Within LDA on r2SCAN+rVV10 geometries, the 5-cation-layer unsupported (011) slab of polar Pmn2_1 HfO₂ (Miller indices referred to a 3.4 × 5.1 × 3.8 Å cell, NH substituted for O, 2 per 43 Å² surface cell on each side) (remark: not checked against measurements; includes the effect of the field from its faces' net charge; it may have no barrier to the lower form; rough, as the bare film leaves this phase; only metastable) is found to have an energy change from the bare film (per O replaced by NH, taking up NH3 and giving off H2O, negative if favorable) of 1.828 eV. Within r2SCAN on r2SCAN+rVV10 geometries, a freestanding (111)-oriented ZrO₂ thin film 10 cation layers thick, cut from the ferroelectric orthorhombic Pca2_1 phase (polarized along c, with OH⁻ and H⁺ bound to the positive and negative surfaces respectively, each at a coverage of 1 per 46 Å²) (remark: not checked against measurements; the bare film is only metastable) is found to have an energy change from the bare film (per pair of charges put on the faces, taking up H2O, negative if favorable) of -2.992 eV.